Crystal & Symmetry & Theory & Result \\
\hline
C10H13NOS & P-1 & r2SCAN+rVV10 & mh* at 16° from [10−1] 0.86 m_0; mh* at 21° from [1−10] 8.1 m_0; mh* at 18° from [111] 23 m_0 \\
MgVP2O7 & P-1, #2 & r2SCAN+U & mh* at 12° from [1−10] 31 m_0; hole effective mass along [110] 47 m_0 \\
Zn2MnWO6 & R3, #146 & r2SCAN+U & hole eff. mass (ab plane) 5.6 m_0 \\
Cs2Co3F8 & C2/m, #12 & r2SCAN+U & hole effective mass mh* at 4° from [001] 5.6 m_0; hole effective mass along the b axis 9.0 m_0; effective hole mass along a direction tilted 4° from the normal to the b–c plane 19 m_0 \\
YAlO3 & Pmc21 & DFT (r2SCAN) & mh* along c 0.99 m_0; hole eff. mass (a direction) 2.3 m_0; hole effective mass along the b axis 2.4 m_0 \\
Na2MgCoF7 & Imma, #74 & r2SCAN+U & hole eff. mass (a direction) 20 m_0 \\
NaEu(C2O4)(SO3)·3H2O & P-1, #2 & r2SCAN+rVV10 & hole effective mass at 14° from the c* axis 40 m_0 \\
C12H14N2O2S2 & P-1 & r2SCAN+rVV10 & effective mass of holes at 16° to the b-axis 3.8 m_0; effective hole mass along a direction tilted 16° from the normal to the b–c plane 6.9 m_0; hole effective mass at 3° from the c* axis 47 m_0 \\
Ba2GdSbO6 & R-3, #148 & DFT (r2SCAN) & hole eff. mass (ab plane) 2.4 m_0; mh* along c 2.0 m_0 \\
Cd(C4H3N2Cl)2(SCN)2 & P-1, #2 & r2SCAN+rVV10 & hole effective mass at 6° from the a axis 2.3 m_0; hole effective mass at 10° from the normal to the ac plane 23 m_0 \\
CoHF3 & P21/c, #14 & r2SCAN+U+rVV10 & hole effective mass mh* at 2° from [001] 17 m_0; hole effective mass along the b axis 18 m_0 \\
LaAlS3 & Pna21, #33 & DFT (r2SCAN) & mh* along c 2.2 m_0; hole eff. mass (a direction) 3.0 m_0; hole effective mass along the b axis 8.6 m_0 \\
Ga3AsS3 & Cm & DFT (r2SCAN) & hole effective mass along the b axis 0.27 m_0; hole effective mass at 13° from the a axis 2.1 m_0; hole effective mass at 13° from the c* axis 8.6 m_0 \\
CsRb2K3F6 & C2/m, #12 & DFT (r2SCAN) & hole effective mass along the b axis 4.4 m_0; mh* along c 6.3 m_0 \\
C4H9ClN2 & C2/c, #15 & r2SCAN+rVV10 & effective hole mass along a direction tilted 3° from the normal to the b–c plane 12 m_0; hole effective mass mh* at 3° from [001] 13 m_0; hole effective mass along the b axis 14 m_0 \\
Cs3BaPb2F9 & P-3m1 & DFT (r2SCAN) & hole eff. mass (ab plane) 0.76 m_0; mh* along c 1.1 m_0 \\
K3Nb2AsSe11 & Cc & r2SCAN+rVV10 & hole effective mass along [10−1] 3.5 m_0; hole effective mass along the b axis 12 m_0; mh* at 22° from [101] 15 m_0 \\
RbTlCo2Br8 & P-1, #2 & r2SCAN+U+rVV10 & mh* at 11° from [110] 2.4 m_0; mh* at 15° from [1−10] 3.2 m_0; hole effective mass at 11° from the c* axis 9.1 m_0 \\
K2Tl3InCl6 & C2/m & r2SCAN+rVV10 & hole effective mass along the b axis 0.44 m_0; mh* along c 0.45 m_0; hole effective mass perpendicular to the bc plane 38 m_0 \\
Ba3SiO5 & I4/mcm, #140 & DFT (r2SCAN) & hole eff. mass (ab plane) 0.92 m_0 \\
Eu(CO3)F & C2, #5 & DFT (r2SCAN) & mh* along c 5.6 m_0; hole effective mass along the b axis 23 m_0 \\
CuGaGeS4 & I-4 & DFT (r2SCAN) & hole eff. mass (ab plane) 1.2 m_0; mh* along c 1.4 m_0 \\
Cd(BF4)2 & C2/c, #15 & DFT (r2SCAN) & mh* at 14° from [10−1] 8.8 m_0; hole effective mass along the b axis 48 m_0 \\
Sr3TiNb4O15 & Pc, #7 & DFT (r2SCAN) & hole eff. mass (a direction) 1.3 m_0 \\